## Si$_{4}$TiV (No. 38)
DFT (PBE) results
mean density of states in a window of roughly ±0.2 eV centred on E$_{F}$: 0.503 states/eV per atom

## Ge$_{3}$N$_{8}$SiSnZr (No. 6)
PET-OMat-S (machine-learned potential) results
atomic volume: 13.7 A^3/atom

## zinc blende aluminium phosphide, uniaxial [001] strain of +1.5%
LAK results
computed direct band gap: 4.278 eV
experiment: unstrained AlP (zincblende, F-43m): smallest direct gap = 3.63 eV (at zone centre, extrapolated to 0 K)

## γ-titanium monohydride (No. 131), at 5 GPa
DFT (LDA) results
atomic volume: 9.1 A^3/atom

## CdS$_{3}$Zn$_{2}$ (No. 119), (001) biaxial strain, ε = -2%
DFT (PBE) results
atomic volume: 21.7 A^3/atom

## BN (P-6m2), +1% biaxial strain in the (0001) plane
rev-vdW-DF2 results
minimum optical phonon frequency ω$_{min}$ at the Γ point (imaginary modes negative): 52.40 1/cm

## HgNa$_{4}$P$_{2}$ (No. 166)
DFT (r2SCAN) results
minimum optical phonon frequency ω$_{min}$ at the Γ point (imaginary modes negative): 54.66 1/cm
average high-frequency dielectric constant: 5.291
zero-frequency electronic refractive index (directional average): 2.300

## Hf$_{3}$Se$_{8}$Ta$_{2}$Te$_{2}$ (No. 156), at 2 GPa
DFT (PBEsol) results
mean density of states in a window of roughly ±0.4 eV centred on E$_{F}$: 0.380 states/eV per atom

## LiCNi3 (Pm-3m)
MACE-MPA-0 (machine-learned potential) results
isotropic aggregate V$_{P}$: 6.452 km/s
aggregate shear-wave velocity V$_{S}$: 3.271 km/s
Debye temperature Θ$_{D}$ from the average sound velocity: 496.9 K

## HgZn2S2Se (P3m1)
DFT (PBE) results
hole conductivity effective mass (directional harmonic mean): 0.217 m₀

## GeSi$_{5}$ (No. 156), (0001) biaxial strain, ε = +2%
WC results
computed direct band gap: 0.333 eV

## NbPtSSe$_{3}$ (No. 156)
r²SCAN+D3(BJ) results
computed energy band gap: 0.00 eV